DFT results

NiRhPtGe [Fmmm, no. 69] | r2SCAN meta-GGA | average Bader volume per Ni atom: 10.3 Å^3 | average Bader volume per Rh atom: 14.6 Å^3 | average Bader volume per Pt atom: 17.2 Å^3 | average Bader volume per Ge atom: 11.6 Å^3
RbCoRuCl6 [C2, no. 5] | r2SCAN+U+rVV10 | average QTAIM charge of Rb: 0.89 e | average QTAIM charge of Co: 1.27 e | average QTAIM charge of Ru: 1.23 e | average QTAIM charge of Cl: -0.56 e
Sc3PdCu8 [P3m1, no. 156] | r2SCAN meta-GGA | bulk modulus K: 128 GPa
MgSb2Se4 [C2/m, no. 12] | r2SCAN+rVV10 | C11: 42.1 GPa | C12: 21.2 GPa | C13: 11.4 GPa | C22: 78.3 GPa | C23: 12.6 GPa | C33: 28.6 GPa
RbNaOsCl6 [C2, no. 5] | r2SCAN+rVV10 | magnitude of the Os spin magnetic moment with spin-orbit coupling: 1.11 μB
NdPdAs [P63/mmc] | r2SCAN meta-GGA | density of states at the Fermi level: 0.28 per eV per atom
Tl2Ra3O5Cl2 [I4/mmm] | r2SCAN meta-GGA | zz component of the Tl electric-field-gradient tensor in its principal axis system: 12.7 ×10²¹ V/m² | Tl quadrupolar asymmetry parameter ηQ: 0.00 | zz component of the Cl electric-field-gradient tensor in its principal axis system: 1.43 ×10²¹ V/m² | Cl quadrupolar asymmetry parameter ηQ: 0.00 | unsigned quadrupole coupling constant (QCC) of Cl: 2.82 MHz | frequency of the uppermost Cl NQR line: 1.41 MHz
PbGaPuO5 [C2/c, no. 15] | r2SCAN+U | μ0M: 0.29 T
SrMg11Al [C2/m] | r2SCAN meta-GGA | real relative permittivity (n² − k²) at 633 nm: -27 | optical dielectric constant (imaginary part, 633 nm): 17
Rb2NiTiS4 [P-1, no. 2] | HSE06 hybrid DFT | calculated smallest direct gap: 2.59 eV
Pd8AgSi2 [Immm, no. 71] | r2SCAN meta-GGA | perceptual lightness L*: 83 | colour parameter a*: 1 | b* (CIELAB color): 5 | C*ab: 6
Sr2Ni5Si4 [C2/m, no. 12] | r2SCAN meta-GGA | nearest-neighbour Ni–Si distance: 2.20 Å | nearest-neighbour Ni–Ni distance: 2.41 Å | nearest-neighbour Sr–Si distance: 3.21 Å